Calculated properties

Within RPBE//rev-vdW-DF2, the reaction Ru(C2H5)Cp(CO)2* + O* → Ru(C2H5)Cp(CO)* + CO2* on Ru(10-15) (remark: a lower path, on which other bonds change too, may exist; a much lower path may exist) is found to have an activation barrier from the separately adsorbed reactants of 2.14 eV. the MoO(OH) + H → MoO + H2O reaction with all species adsorbed on Mo(111) was studied in r2SCAN+rVV10//rev-vdW-DF2 (remark: the same calculation in rev-vdW-DF2 missed its lab check; the saddle is only one stage's, and another may be higher; DFT didn't follow the whole path), where its activation barrier from the separately adsorbed reactants equals 2.14 eV.